Simulation summary

crystal & system & method & remark & result \\
\hline
Hf interstitial in a-TaN & largest-void insertion with ionic relaxation, mean of the per-site values & r2SCAN meta-GGA & this method missed its lab check; a learned potential made the glass; an estimate, as the glass settled further at some sites; single hops understate the barrier to diffusion & solution energy at the saddle point of the lowest-barrier hop, relative to bulk Hf 1.54 eV \\
Ta interstitial in a-Ir45Ta55 & largest-void insertion with ionic relaxation, mean of the per-site values & RPBE on r2SCAN geometries & not checked against measurements; a learned potential made the glass; other atoms move most in some hops & solution energy at the saddle point of the lowest-barrier hop, relative to bulk Ta 1.96 eV \\
an extra Cu atom in amorphous TaC & relaxed from the largest voids, mean over sites & RPBE on r2SCAN geometries & the same calculation in r2SCAN missed its lab check; a learned potential made the glass; other atoms move most in some hops; an estimate, as the glass settled further at some sites; the glass settled further at some sites; single hops understate the barrier to diffusion & solution energy at the saddle point of the lowest-barrier hop, relative to bulk Cu 1.26 eV \\
Sn interstitial in a-TaN & largest-void insertion with ionic relaxation, mean of the per-site values & r2SCAN meta-GGA & this method missed its lab check; a learned potential made the glass; the glass settled further at some sites; an estimate, as the glass settled further at some sites; single hops understate the barrier to diffusion & solution energy at the saddle point of the lowest-barrier hop, relative to bulk Sn 4.56 eV \\
an extra Sn atom in amorphous W2N & relaxed from the largest voids, mean over sites & RPBE on r2SCAN geometries & the same calculation in r2SCAN missed its lab check; a learned potential made the glass; an estimate, as the glass settled further at some sites; a lower path may be missing; the glass settled further at some sites; single hops understate the barrier to diffusion & solution energy at the saddle point of the lowest-barrier hop, relative to bulk Sn 4.03 eV \\